Simulation summary

| Formula | Symmetry | Theory | Conduction-band effective mass [m_0] |
|---|---|---|---|
| Al5AsGaP5 | Pmm2 | GGA-PBEsol | 0.32 |